First-principles data

Calculations on Hf impurity in Ni<sub>2</sub>Al<sub>3</sub> [P-3m1] (chemical-potential range limited by precipitation of the pure elements or by vacancies forming spontaneously, without other compounds as competing phases) with r2SCAN (remark: this method missed its lab check; may not be converged with the cell's size; this route is in doubt) yield an equilibrium activation energy of diffusion by Ni vacancies, from its most stable site (Ni-rich) of 6.91 eV and an equilibrium activation energy of diffusion by Ni vacancies, from its most stable site (Al-rich) of 2.65 eV.